At the r²SCAN level, monoclinic SrCaSn<sub>2</sub>TeS<sub>3</sub> [Pm, #6] shows a computed band gap of 1.21 eV.

According to rMS-RPBEl, tetragonal Ba<sub>2</sub>Sr<sub>2</sub>Cu [P4/mmm, #123] has a computed band gap of 0.00 eV.

In the lab, unstrained SiO2 (α-quartz, P3121) shows a band gap of 8.9 eV. At the r²SCAN-L level, α-cristobalite silica (under uniaxial strain of +3% in the [001] direction, other dimensions fixed) shows a computed band gap of 5.95 eV.

According to r²SCAN+D4, orthorhombic MgCd<sub>2</sub>Te<sub>3</sub> [Cmc2<sub>1</sub>, #36] has a computed band gap of 1.88 eV.